compound  symmetry  system  functional  remark  result
ScMnCo₂C  P2/m  -  PBEsol+DMFT  -  largest lasting moment of a d shell in the paramagnet 1.265 μB; largest instantaneous moment of a d shell 2.190 μB
Mo2CrRuN4  P-3m1  -  DFT-PBEsol  -  lowest optical phonon at the zone centre (negative if imaginary) 73.52 cm⁻¹
stannite-type Cu₂HgGeS₄  -  -  TM  -  theoretical gap between filled and empty levels 0.176 eV
ordered Ge₀.₈₇₅Si₀.₁₂₅  Pm  V_Si[0] center, 32-atom cell  DFT (LDA)  doubtful  net spin moment of the cell 0.000 μB; largest spin moment on one atom 0.000 μB